DFT results

When β-N4Si3 (input structure in space group P63/m) is calculated with PET-OMat-S (machine-learned potential), the structural energy difference relative to the P31c form is 3.49 meV/atom.